According to r²SCAN+rVV10, the band of the N-H stretch of hydrogen-bonded NH2 bonded to two Si (the higher in wavenumber of 2 such; one mode per cell) at the reacting site before the step N-MoCl4* + NH3 → N-MoCl3(NH2)* + HCl (earlier: MoCl5 binds at N-H and loses Cl as HCl; one surface proton had also moved) on (0001)-oriented β-Si₃N₄ with 6.0 NH₂ and 6.0 NH surface species per nm² (1.5 nm² per periodic cell) (remark: such values missed their lab check in r2SCAN+rVV10; rough for a hydrogen-bonded group) has an anharmonic vibrational frequency in the Morse approximation of 2994 cm^-1.